Crystal  Space group  Functional  a-axis length [angstrom]  Cell length c [angstrom]  Crystal density [g/cm^3]  Nearest-neighbor distance averaged over all atoms [angstrom]
GaMg  P$\bar{6}$m2, no. 187  r2SCAN meta-GGA  3.156  4.456  4.062  2.878